Crystal	Space group	Case	Method	Remark	Result
CrFeCoPb	F-43m	-	HSE06	doubtful	lowest optical phonon at the zone centre (negative if imaginary) 20.38 cm⁻¹
NbPtSi	P63mc	on the lattice of HfPtSi	LDA (VWN)	-	density of states within about 0.2 eV of the Fermi level 1.006 states/eV per atom
RbKNaP	F-43m	-	LDA	-	lowest optical phonon at the zone centre (negative if imaginary) 96.70 cm⁻¹
CMoNTi	P4mm	-	MACE-MPA-0 (machine-learned potential)	-	shear modulus (Hill average) 137.9 GPa; Young's modulus (Hill average) 357.6 GPa; elastic constant C11 523.7 GPa; elastic constant C12 268.0 GPa; elastic constant C13 145.7 GPa; elastic constant C33 493.5 GPa